ScLaSi2O7 in C2 was studied in MACE-MPA-0 (machine-learned potential), where its volume equals 13 Å³/atom.

La2WO6 in Ccce was studied in PET-OMAD-S (machine-learned potential) (remark: without LO-TO splitting), where its highest phonon wavenumber at q = 0 (without LO–TO splitting) equals 896 1/cm.

Within HSEsol, an atomically thin sheet of HfS2 (+1% uniaxial strain along a shortest lattice vector) is found to have a calculated lowest direct band-gap energy E_dir of 2.855 eV.

In4As3P in P-43m was studied in DFT (r2SCAN), where its harmonic mean of the directional hole effective masses equals 0.059 mₑ.

Li7BiO6 in R3 was studied in DFT-PBEsol, where its mass density equals 4.258 g/cc, its mean nearest-neighbour distance equals 1.931 Å, its lattice parameter a equals 5.631 Å, its c lattice constant equals 15.06 Å and its avg. NN distance at the Bi site (6 neighbors) equals 2.127 Å.

ZnSiO3 in Pnma was studied in SevenNet-0 (machine-learned potential), where its frequency of the lowest Γ-point optical mode (negative values denote imaginary frequencies) equals 113.3 1/cm.

Within PET-OMat-S (machine-learned potential), w-BN (-1% biaxial strain in the (10-10) plane) is found to have a frequency of the lowest Γ-point optical mode (negative values denote imaginary frequencies) of 454.2 1/cm.

NaAgSe in I4/mmm was studied in HSE06@PBE, where its calculated band-gap energy equals 2.4 eV.